Calculated properties

At the HISS level, interstitial O near the interface of Hf0.5Zr0.5O2/SiO2 on Si(001) (0.6 Å into the Si from interface 1, the upper (001) face of Si against SiO2, bonded to 2 Si at charge 0, bonded to 2 Si at charge -2) (remark: one site in one model; a metastable level in HSE06; its rebonding leaves an atom further out short of a bond; not converged with the cell's size; its depth differs with its charge; the same calculation in HSE06 missed its lab check) shows a transition level above valence band of Si (-1/-2) of 1.18 eV. At the hybrid DFT (HSE06) level, a substitutional chromium impurity at the aluminum site (Cr_Al) in rhombohedral perovskite LAO (total magnetization (μB): 1 for q = +2, 2 for q = +1) (remark: such values missed their lab check) shows an emission width at 0 K (electron capture at charge +2) of 0.52 eV. At the PBEsol on HSE06 geometries level, Al on Zr's site next to W on Hf's site in HfZrO4 (Pc) (polar orthorhombic phase, Hf and Zr in alternate (001) planes, charge -1, spin 1, about C1 symmetry, nucleus: Zr with 7 O at 2.04 to 2.28 Å, 3.46 Å from the atom with the most spin) (remark: hardly checked against measurements for such a metal; the isotropic part lacks core polarization) shows an axial ⁹¹Zr hyperfine coupling b (A∥ = a + 2b) of -0.32 MHz. At the r2SCAN+rVV10 level, a substitutional beryllium impurity at the lead site (Be_Pb) in rocksalt lead selenide shows a Bader charge of the Be atom (defect charge 0) of 1.64 e. At the hybrid DFT (HSE06) level, S on N's site next to a vacancy of B in BN (F-43m) (charge -1, spin 1/2, about C3v symmetry, nucleus: N with 3 B at 1.49 to 1.51 Å, 2.35 Å from the atom with the most spin, mean of 3 alike) shows a net p spin on the atom (in its PAW sphere) of 0.113 electrons. According to optB88-vdW on rev-vdW-DF2 geometries, an ordered monolayer of the thiol C6H6S (R-SH → RS* + H*, R = phenyl, H* on a surface anion) on clean monoclinic ZrO2(001) (grafting density 3.73 molecules/nm², 1 per simulation cell) (remark: not checked against measurements; the surface may rebuild to a lower form) has a reaction energy per molecule (from the uncoated surface and the gas, negative if favourable) of -1.74 eV. According to PBEsol on r2SCAN+rVV10 geometries, a free-standing (10-10) film of 6 cation layers cut from wurtzite (P63mc) AlN (3×2 cell, bare, doped with 1 La for Al per 92 Å² cell, dopants in the outermost cation layer) (remark: the same calculation in r2SCAN+rVV10 missed its lab check) has a segregation energy from the film's middle (negative if favorable) of -3.921 eV per La. At the rev-vdW-DF2 level, antimony(III) telluride (Sb2Te3) (R-3m) (tetradymite structure, [2-1-10] tension, transverse and shear stresses relaxed) (remark: past the first instability in r2SCAN+rVV10) shows a true tensile stress (at 22.5% tensile strain) of 6.12 GPa, a true tensile stress (at 23.8% tensile strain) of 6.06 GPa and a true tensile stress (at 25% tensile strain) of 5.90 GPa. According to HSE06 on r2SCAN geometries, an In atom (bonded to 5 O at 2.05 to 2.19 Å) in amorphous In-Ga oxide (In:Ga = 1:2) (defect-free, quenched sample 3) (remark: such values missed their lab check, which had only other elements; a learned potential made the glass) has a quadrupole coupling C_Q of ¹¹⁵In of 178 MHz. According to RPBE on r2SCAN geometries, Mo migration by the interstitial mechanism in Ta2AlC (P63/mmc) (remark: not checked against measurements) has a migration barrier (within the (001) plane) of 0.97 eV, a upper bound on the migration barrier (in all three dimensions) of 8.06 eV and a solution energy at the highest saddle (against bulk Mo) of 3.64 eV. At the DFT (r2SCAN) level, Re on Nb's site in amorphous NbN (mean over sites) (remark: not checked against measurements; a learned potential made the glass; sites were chosen for an easy hop of the host's atom) shows a binding energy to a neighbouring Nb vacancy (positive if they attract) of -0.08 eV, a barrier to hop into a neighbouring Nb vacancy of 1.56 eV and an activation energy of the vacancy hop relative to Nb's own (barrier difference less binding) of 0.22 eV. At the ωB97M-V//ωB97X-D3(BJ) level, the reaction of Ti(OH)3F with H2O to form Ti(OH)4 and HF in the gas phase (remark: this method missed its lab check on transition metals' reaction enthalpies) shows a reaction enthalpy at 298 K of 52.5 kJ/mol, a Gibbs energy of reaction at 100 °C and 1 bar of 55.0 kJ/mol, a Gibbs energy of reaction at 200 °C and 1 bar of 55.5 kJ/mol, a Gibbs energy of reaction at 300 °C and 1 bar of 55.7 kJ/mol and a Gibbs energy of reaction at 400 °C and 1 bar of 55.8 kJ/mol. At the G0W0@ωB97X-D3(BJ)//ωB97X-D3(BJ) level, gaseous SnEt3 (name: triethyltin) (remark: not checked against measurements) shows a binding energy of occupied level 7 (counted from the highest, with levels of like energy grouped) of 12.8 eV, a binding energy of occupied level 8 (counted from the highest, with levels of like energy grouped) of 13.3 eV, a binding energy of occupied level 9 (counted from the highest, with levels of like energy grouped) of 14.3 eV, a binding energy of occupied level 10 (counted from the highest, with levels of like energy grouped) of 14.9 eV, a binding energy of occupied level 11 (counted from the highest, with levels of like energy grouped) of 15.3 eV and a binding energy of occupied level 12 (counted from the highest, with levels of like energy grouped) of 15.4 eV. At the r2SCAN+rVV10 level, one Ni adatom on 4H-polytype SiC(0001) with every top Si capped by one H (remark: this method missed its lab check on metal adatoms) shows an adsorption energy from the free atom (negative if bound) of -2.872 eV. At the rev-vdW-DF2//r2SCAN+rVV10 level, the etch step (*O)2SiCl2 + Cl2(g) → (*O)SiCl3 + *OCl (Cl2 breaking the Si-O back bond; once the site has reacted with 1 HCl) on α-cristobalite SiO2(101) with a surface Cl concentration of 4.9 × 10¹⁴ atoms/cm² (1.63 nm² surface cell) (remark: not checked against measurements) shows an adsorption energy before reaction (negative if bound) of -0.27 eV and a reaction energy (from the separated reactants to the product) of 1.19 eV. According to transition-state theory on r2SCAN+rVV10, a single Co adatom on Mo(110) with Ag in a quarter of its top layer (remark: not checked against measurements; functionals disagree on its spin; the added element's arrangement is assumed) has a rate per path of hopping in the easiest direction (25 °C) of 0.013 s⁻¹, a rate per path of hopping in the easiest direction (100 °C) of 11 s⁻¹, a rate per path of hopping in the easiest direction (250 °C) of 21000 s⁻¹ and a rate per path of hopping in the easiest direction (400 °C) of 1.5e+06 s⁻¹. At the rev-vdW-DF2 level, an ordered monolayer of the sulfonic acid C10H5F17O3S (R-SO3H → RSO3* + H*, R = 1H,1H,2H,2H-perfluorodecyl, H* on a surface anion) on pristine AlN(10-10) (grafting density 2.59 molecules/nm², 2 per simulation cell) shows a number of gauche bonds in the tails of 2 per cell, a mean number of bonds to the surface of 2 per molecule and a mean bond length from the molecule's O to the surface's Al of 1.87 Å. At the r2SCAN-D4/SMD//B3LYP-D4 level, Si–Si bond cleavage in the silicon cluster model SiH(OH)2-SiH3 by HF and H3O⁺ in aqueous solution (explicit solvation by 3 extra waters, 1 molar etchant in preassociated form, associative channel) (remark: this method missed its lab check; the change with temperature is unreliable) shows a log10 of the Eyring rate per bond in s⁻¹ (80 °C, 1 mol/L of preassociated etchant) of -3.4. At the r2SCAN on r2SCAN+rVV10 geometries level, the reaction Si-O + H2S → Si-SH + H-O of one molecule with one Si-O bond in bridged organosilica glass (SiCOH) with 25% CH2 and 75% O bridges (simulated as Si32C16O48H32) (one typical bond, r = 1.62 Å, θ(Si–O–Si) = 133°, nearest neighbors of attacked Si: 3 O and 1 C, of leaving O: 2 Si) (remark: the same calculation in r2SCAN+rVV10 missed its lab check on reaction energies; the glass is a bond-switching model; the attacked bond doesn't fully break) shows a reaction energy (from the free gas and the empty glass, negative if favourable) of 2.10 eV. According to harmonic transition-state theory on RPBE//rev-vdW-DF2, dissociation of adsorbed OH into H* and O* on Ru(10-15) at an O precoverage of 8.9 nm⁻² (surface cell area 1.35 nm²) (remark: the layer rearranges into a higher form than its reference, and a lower one may exist; the barrier may be too high, as the path starts above the reactants' lowest state; the search may have missed a lower arrangement of the layer) has a log10 of the backward rate constant in s⁻¹ (300 °C, per site at unit coverages) of 8.0. At the RPBE on rescaled r2SCAN geometries level, interstitial chlorine (Cl_i) in vanadium nitride (VN) (P-6m2) (lowest-energy site, Cl kicks out N and occupies its site, Cl coordinated by 6 V and 9 N, host N displaced off-lattice, Cl referenced to gas-phase Cl2) (remark: not checked against measurements; the lowest interstitial has a host atom off its site, which may take a high barrier to reach; in the undisturbed crystal it would dissolve less, bind to vacancies much more strongly and perhaps move faster; the small cell strains the interstitial, raising its energy) shows a solution energy (without zero-point energy) of 8.39 eV and a solution energy (with zero-point energy from r2SCAN) of 8.46 eV. At the PBEsol ΔSCF on r2SCAN+rVV10 geometries level, a Cl atom (in Cl4Mo; bonded to Mo, and to 2 Ni of the surface; one of 2 alike) of the adsorbed product of the step MoCl5 → MoCl4* + Cl* on bare Ni(111) (coverage 1.20 per nm²) (remark: its lab check passed, but had no case like this; the product may have lower forms) shows a core-level Cl 2p3/2 binding energy (from the Fermi level, calibrated to one measured line) of 198.59 eV. At the r2SCAN+rVV10 level, the reaction Al-O + HCl → Al-Cl + H-O of one molecule with one Al-O bond in Al3O3N glass (for one typical Al–O bond of length 1.76 Å, Al bound to 2 O and 2 N, departing O bound to 3 Al, Al–O–Al angles of 93° and 137° to this bond) (remark: a learned potential made the glass) shows a calculated gap of the cell at Γ (before the molecule comes) of 3.76 eV and a calculated gap of the cell at Γ (with the molecule beside it, before it reacts) of 3.87 eV. At the DD-PBE0 on HSE06 geometries level, a titanium–fluorine defect pair (Ti_Hf–F_O) in ferroelectric orthorhombic hafnia (charge +2, spin 1/2, on the O site with 3 Hf at a mean 2.10 Å, about C1 symmetry, nucleus: Ti with 6 O at 1.88 to 2.10 Å and 1 F at 2.47 Å, part of the defect, 2.1 Å from the atom with the most spin) (remark: not checked against measurements; the electron may be partly the host's own) shows a quadrupole coupling eQVzz/h of ⁴⁷Ti of 45.7 MHz.